First-principles data

crystal; symmetry; system; functional; remark; result
Cu2Cd0.1Zn0.9GeTe4; I-42m, no. 121; random substitutional alloy; HSE06; -; "theoretical band gap with spin-orbit coupling 0.25 eV; theoretical least direct gap 0.55 eV; theoretical gap bowing 0.06 eV"
SrZnPF; P4/nmm, no. 129; point defect O_F, in the growth that favours it most; r2SCAN with HSE06 band edges; -; formation energy with Fermi level in mid gap 0.77 eV
InGaZnO4; P2/m, no. 10; (F_i + F_O) complex, an ordered alloy; HSE06; -; "transition level above valence band (+2/+1) 0.09 eV; transition level below conduction band (+2/+1) 2.90 eV; transition level above valence band (+1/0) 0.48 eV; transition level below conduction band (+1/0) 2.51 eV"
α-BeO; -; (V_O + Li_Be) complex; HSE06; shallow levels aren't counted; highest stable charge 1 e